GeHf2O6 [C222], +2% biaxial strain in the (100) plane by PBE => electron effective mass 0.67 m_e